PtAl<sub>3</sub>(010) [Pnma], film thickness 11.5 Å
functional: HSE12s
remark: doubtful: it includes the strain energy of another functional's geometry
γ<sub>surf</sub>: 1.57 J/m²

pyrite-type GeN<sub>2</sub>(001), film thickness 4.7 Å
functional: revTPSS
remark: doubtful: it includes the strain energy of another functional's geometry
γ<sub>surf</sub>: 1.68 J/m²

Ir2Ni5Ga [Fmmm], (110) surface, 10.4 Å film
functional: HSE06
remark: doubtful: it includes the strain energy of another functional's geometry
γ<sub>surf</sub>: 1.97 J/m²

In<sub>2</sub>GaP<sub>2</sub>As(100) [I-4m2], film thickness 8.2 Å
functional: MACE-MPA-0 (machine-learned potential)
γ<sub>surf</sub>: 0.53 J/m²

ordered NiGe<sub>0.5</sub>Si<sub>0.5</sub>(001) [P2<sub>1</sub>/m], film thickness 17.0 Å
functional: SevenNet-l3i5 (machine-learned potential)
γ<sub>surf</sub>: 0.99 J/m²

L21 HoAu<sub>2</sub>In(110), film thickness 4.9 Å
functional: WC
remark: doubtful: it includes the strain energy of another functional's geometry
γ<sub>surf</sub>: 1.22 J/m²

ordered Mg<sub>0.5</sub>Hg<sub>0.5</sub>S(100) [Pna2<sub>1</sub>], film thickness 3.5 Å
functional: SevenNet-0 (machine-learned potential)
γ<sub>surf</sub>: 0.23 J/m²

VPd3 [Pm-3m], (111) surface, 11.1 Å film
functional: optB86b-vdW
remark: doubtful: it includes the strain energy of another functional's geometry
γ<sub>surf</sub>: 1.93 J/m²

Fe<sub>2</sub>Ge(100) [I4/mmm], film thickness 7.6 Å
functional: PBEsol
γ<sub>surf</sub>: 1.93 J/m²

Ca<sub>3</sub>Ir<sub>2</sub>Ge<sub>4</sub>(010) [C2/m], film thickness 6.4 Å
functional: optB88-vdW
remark: doubtful: it includes the strain energy of another functional's geometry
γ<sub>surf</sub>: 1.11 J/m²

Ni<sub>2</sub>As(111) [Fm-3m], film thickness 9.3 Å
functional: r²SCAN+rVV10
γ<sub>surf</sub>: 1.20 J/m²

VHfTaC<sub>3</sub>(100) [I4mm], film thickness 4.7 Å
functional: PBEsol
γ<sub>surf</sub>: 3.54 J/m²